Ag2In [Pnma], neutral In antisite on the Ag site (In_{Ag}) (site 1 of 2), 24-atom simulation cell; HSE12s; density of states within about 0.4 eV of the Fermi level: 0.267 states/eV per atom
TaWN (100) surface [P4/nmm], 9.2 Å thick film; HSE12s; work function: 3.8 eV
Ba5P4 (001) surface [Cmce], 4.2 Å thick film; PET-OMat-S (machine-learned potential); surface energy: 0.4 J/m²
Pt2GeSi2 (100) surface [P21/m], 11.9 Å thick film; r2SCAN meta-GGA; work function: 4.7 eV
strontium pyroniobate (Sr2Nb2O7) [C2/m], neutral vacancy on the Nb sublattice (V_{Nb}), 33-atom simulation cell; HSE06 hybrid DFT; mean outward shift of the defect site's first shell of neighbours: -0.184 Å; largest shift of a host atom: 1.053 Å
Co5Se8 [F-43m]; SevenNet-l3i5 (machine-learned potential); shear modulus (Hill average): 15.75 GPa; Young's modulus (Hill average): 42.87 GPa; elastic constant C11: 76.78 GPa; elastic constant C12: 38.80 GPa; elastic constant C44: 13.89 GPa; Poisson's ratio (Hill average): 0.361
CsYbCoS3 [Cmcm], neutral Yb self-interstitial (Yb_{i}), 36-atom simulation cell; DFT (PBEsol) (remark: doubtful); largest shift of a host atom: 0.512 Å
Ti3S4Se2 [P3m1], As dopant on a Se site (As_{Se}) (site 2 of 2), 1 out of 8; r2SCAN+D3(BJ); lattice constant a: 3.436 Å; lattice constant c: 17.42 Å; mean distance from the doped site to its 3 nearest neighbours: 2.583 Å; change in volume per atom: -0.850 %
Ir2PtCuAl8 [P422], neutral Pt antisite on the Ir site (Pt_{Ir}) (next to 8 Al and 2 Cu), 24 atoms per supercell, pure elements as reference; DFT (PBEsol); formation energy: -0.1 eV
Sr2CoZnO2Se2 [Cm], S substituting for O (next to 1 Zn), 1 in 8; r2SCAN+rVV10; substitution energy: 2.3 eV
Zr3Ti2Ir3 [P63/mcm]; DFT-LDA (remark: doubtful: it includes the strain energy of another functional's geometry); formation energy: -0.8 eV per atom
Co2Ni7 [P-31m]; DFT-LDA; net magnetic moment: 0.8 μB per atom
B20 cobalt monosilicide [P213], Cd dopant on a Si site (Cd_{Si}), 1 out of 16; GAM (remark: doubtful); substitution energy: 5.2 eV
AuAsTe [P-1], neutral Ar interstitial defect (Ar_{i}), 30-atom simulation cell; DFT (PBEsol); density of states within about 0.4 eV of the Fermi level: 0.351 states/eV per atom
Hf2TiSe6 [P-31m], 2D sheet, 4-layer-thick film; optB86b-vdW; electron affinity: 5.4 eV
fluorite-type mercuric fluoride (110) surface, 21.5 Å thick film; BEEF-vdW; ionization potential: 7.7 eV
Ti3Nb2Al2 [R-3m], neutral Al antisite on the Ti site (Al_{Ti}) (next to 4 Al, 6 Nb and 4 Ti), 28 atoms per supercell, pure elements as reference; OFR2 (remark: doubtful: it includes the strain energy of another functional's geometry); formation energy: -0.4 eV
rock-salt NaCl [Fm-3m]; HSE06@PBE; calculated widest gap near the Fermi level: 6.512 eV; calculated gap between filled and empty levels: 6.512 eV [measured: band gap = 8.6 eV (NaCl structure)]
Al4Zr2C5 [R-3m], F dopant on a C site (F_{C}) (next to 3 Al and 3 Zr), 1 out of 20; OFR2 (remark: doubtful: it includes the strain energy of another functional's geometry); substitution energy: -2.4 eV
CaZnAs [C2/m]; TM; hole mass (harmonic mean over directions): 0.732 m_e
Rb2ZrF6 [P-3m1], S substituting for F, 1 in 18; r2SCAN meta-GGA; calculated widest gap near the Fermi level: 3.336 eV; calculated gap between filled and empty levels: 1.232 eV
In2Ga3PSb4 [Cm], Se substituting for Sb (next to 1 Ga and 3 In), 1 in 12; BEEF-vdW; calculated gap between filled and empty levels: 0.000 eV
CrB-type vanadium monoboride (100) surface, 7.5 Å thick film; DFT (PBEsol); work function: 4.2 eV
CuZrP2 [P4/nmm]; PET-OMAD-S (machine-learned potential) (remark: without LO-TO splitting); highest zone-center phonon frequency: 333 cm⁻¹